Computed values

| Crystal | Space group | Functional | E_f [eV atom⁻¹] |
|---|---|---|---|
| trigonal scandium molybdenum nitride ScMoN2 | P3m1, trigonal | r2SCAN | -1.28 |